DFT results

When the water-induced splitting of the Si–N linkage of SiF<sub>3</sub>-N(SiH<sub>3</sub>)<sub>2</sub> (a molecular model of silicon nitride) in aqueous media (A-type (associative) path, +1 explicit H2O, neat water) is calculated with B3LYP-D4/C-PCM (remark: this method missed its lab check; ωB97M-V's Si-N barriers are far below those from measured etch rates), the G(top) − G(bottom) at 25 °C for the two points that set the ωB97M-V barrier is 63.1 kJ/mol.
We ran B3LYP-D4/C-PCM on the cleavage of the Si–N bond of the silicon nitride cluster model Si(NH<sub>2</sub>)<sub>3</sub>-NH<sub>2</sub> by H<sub>3</sub>PO<sub>4</sub> in aqueous solution (2 additional explicit water molecules, 1 M etchant, associative mechanism) (remark: this method missed its lab check; ωB97M-V's Si-N barriers are far below those from measured etch rates) and found that its G(top) − G(bottom) at 25 °C for the two points that set the ωB97M-V barrier is 33.8 kJ/mol.
We ran B3LYP-D4/C-PCM on Si-Si bond breaking in SiH<sub>2</sub>-Si by F⁻/NH<sub>4</sub>⁺ in water, edge site, ten-atom Si cage with H termination, (100)-face cluster model (extra explicit H2O: 3, etchant: 1 mol/L, preassociated, mechanism: associative) (remark: this method missed its lab check) and found that its G(top) − G(bottom) at 25 °C for the two points that set the ωB97M-V barrier is 123.3 kJ/mol.
When the aqueous oxidation of the Si-Ge bond of Si(OH)3-Ge(SiH3)3 (a cluster model of SiGe) by peracetic acid (3 further explicit waters, etchant at 1 mol/L, multistep oxidation) is calculated with B3LYP-D4/C-PCM (remark: this method missed its lab check; ωB97M-V's barriers for Ge and SiGe are far above those from measured etch rates), the G(top) − G(bottom) at 25 °C for the two points that set the ωB97M-V barrier is 56.1 kJ/mol.